Within PBEsol, BaSrCaLaTe4 (space group P2/m, monoclinic) is found to have a bulk modulus B_0 of 42 GPa.